Calculated properties

- BaBiBO₄ [No. 11]: r²SCAN shifted to the HSE06 gap refractive index at 16° from [001] at a wavelength of 589 nm 2.03, refractive index along the b axis at 589 nm 2.06, refractive index at 589 nm in a direction 39° from the a axis 2.08
- monazite-type CaSeO₄ [No. 14]: r²SCAN shifted to the HSE06 gap refractive index along the b axis at 589 nm 1.74, refractive index at 26° from [001] at a wavelength of 589 nm 1.75, refractive index at 589 nm in a direction 11° from the a axis 1.81
- Fr₂MnS₂ [No. 72]: r²SCAN+rVV10 shifted to the HSE06 gap refractive index at 589 nm for light polarized along a 2.11, refractive index along the b axis at 589 nm 2.11, refractive index n in the crystallographic c direction at λ = 589 nm 2.24
- K₂TlSmI₆ [No. 146]: r²SCAN+rVV10 shifted to the HSE06 gap ordinary-ray index of refraction at a wavelength of 589 nm 2.04, refractive index n in the crystallographic c direction at λ = 589 nm 2.03
- V2O3F3 [P1]: r²SCAN+U shifted to the HSE06 gap index of refraction at 44° to the b-axis for a wavelength of 589 nm 1.78, refractive index at 589 nm for light polarized along a 2.45, refractive index at 29° from [001] at a wavelength of 589 nm 2.67
- BaLaCuTe3 [Cmcm]: r²SCAN+rVV10 shifted to the HSE06 gap refractive index at 589 nm for light polarized along a 3.23, refractive index along the b axis at 589 nm 3.10, refractive index n in the crystallographic c direction at λ = 589 nm 3.27
- Cd₃O₂ [No. 9]: r²SCAN shifted to the HSE06 gap refractive index along the b axis at 589 nm 3.24, refractive index at 589 nm in a direction 39° from the a axis 3.44, refractive index at 20° from [001] at a wavelength of 589 nm 4.04
- Li₂Zn(CO₃)₂ [No. 148]: r²SCAN shifted to the HSE06 gap ordinary-ray index of refraction at a wavelength of 589 nm 1.75, refractive index n in the crystallographic c direction at λ = 589 nm 1.56
- C7H4N2O2 [P212121]: r²SCAN+rVV10 shifted to the HSE06 gap refractive index at 589 nm for light polarized along a 1.99, refractive index along the b axis at 589 nm 1.98, refractive index n in the crystallographic c direction at λ = 589 nm 1.89
- Li2Pb3Cl8 [C2/m]: r²SCAN+rVV10 shifted to the HSE06 gap RI at 589 nm (almost normal to the bc plane) 1.93, refractive index along the b axis at 589 nm 2.00, refractive index at 4° from [001] at a wavelength of 589 nm 2.00
- KCrP₂O₅S₂ [No. 5]: r²SCAN shifted to the HSE06 gap refractive index at 35° from [001] at a wavelength of 589 nm 1.73, refractive index along the b axis at 589 nm 1.75, refractive index at 589 nm in a direction 45° from the a axis 1.87
- TlIn₄I₅ [No. 166]: r²SCAN+rVV10 shifted to the HSE06 gap ordinary-ray index of refraction at a wavelength of 589 nm 3.08, refractive index n in the crystallographic c direction at λ = 589 nm 3.07
- Cs₂NbCl₄F₂ [No. 12]: r²SCAN+rVV10 shifted to the HSE06 gap refractive index at 589 nm in a direction 6° from the a axis 1.65, refractive index along the b axis at 589 nm 1.74, n(589 nm) nearly ⊥ ab 1.74
- ZnPdF4 [I-4]: r²SCAN shifted to the HSE06 gap ordinary-ray index of refraction at a wavelength of 589 nm 1.75, refractive index n in the crystallographic c direction at λ = 589 nm 1.63
- CuB₂O₄ [No. 122]: r²SCAN shifted to the HSE06 gap ordinary-ray index of refraction at a wavelength of 589 nm 1.81, refractive index n in the crystallographic c direction at λ = 589 nm 1.76 [observed: refractive index = 1.75 (at 589 nm)]
- BaIn₂As₂O₇ [No. 155]: r²SCAN shifted to the HSE06 gap ordinary-ray index of refraction at a wavelength of 589 nm 1.81, refractive index n in the crystallographic c direction at λ = 589 nm 1.75